First-principles data

## CGe4Si5 (I-4m2), +2.4% shear strain between [110] and [001]
GGA-PBEsol results
density of states within about 0.2 eV of the Fermi level: 0.088 states/eV per atom
energy relative to the unstrained cell: 2.474 meV/atom
shear stress: 1.773 GPa

## AgCu2Mo (P4/mmm)
optB88-vdW results
density of states within about 0.2 eV of the Fermi level: 0.492 states/eV per atom
mean Fermi velocity: 5.443 10⁵ m/s

## ordered Sr0.25Ca0.75Ge (Cm), +1% uniaxial strain along [100]
HSE12s results
density of states within about 0.2 eV of the Fermi level: 0.329 states/eV per atom
energy relative to the unstrained cell: 0.584 meV/atom
uniaxial stress, positive in tension: 0.746 GPa

## BaFGaSi (P4/nmm), on the lattice of BaAlSiF
r2SCAN+D3(BJ)-ATM+SOC results
remark: doubtful
density of states within about 0.2 eV of the Fermi level: 0.094 states/eV per atom